Simulation summary

Formula	Space group	Functional	Modulus of rigidity (G) [GPa]	Tensile modulus [GPa]	Poisson's ratio σ	ρ_calc [g/cm3]	Hydrostatic bulk modulus [GPa]	Universal anisotropy index A^U
InSnSbS	R3m	r2SCAN+rVV10	16.5	43.3	0.31	5.33	36.1	3.1